Y2O2S in P-3m1, temperature: 300
functional: Boltzmann equation in PET-MAD, on a structure that the potential relaxed and DFT didn't
κC/(κP + κC) at room temperature (phonon BTE, ML potential): 1.00 %
4ph share of the total scattering rate of heat-carrying phonons at room temperature (phonon BTE with an ML potential): 4.0 %
thermal-conductivity-weighted median phonon mean free path at room temperature from the BTE with a machine-learning interatomic potential: 43.0 nm
lattice contribution to the a-axis thermal conductivity at room temperature (MLFF + BTE): 15.44 W m-1 K-1
bb component of the lattice thermal conductivity tensor at room temperature (BTE with MLIP force constants): 15.44 W m-1 K-1
c-axis κ_lat at room temperature from Boltzmann transport with a machine-learned force field: 10.94 W m-1 K-1